Simulation summary

* NbO2, sheet, -0.8% uniaxial strain along a shortest lattice vector: GGA-PBEsol (remark: doubtful: the cells may differ in a second way, such as a distortion that only some of them made, so their differences needn't come from the stated change) average nearest-neighbor distance 2.016 Å, d_min(O–first shell) 2.016 Å, longest O bond length in the first coordination shell 2.092 Å, in-plane lateral strain 0.896 %
* Al5 Ta3 (space group Pmmm, orthorhombic): BLYP D(E) averaged from about 0.2 eV below to about 0.2 eV above E_F 0.500 states/eV per atom